We ran r2SCAN on the (110) surface plane of Sb2OS2 (space group Cmc21) (7.4 Å slab) and found that its electron affinity is 3.6 eV.

When YHfZn6 (space group P-6m2) is calculated with r2SCAN, the volume is 17 Å³ per atom.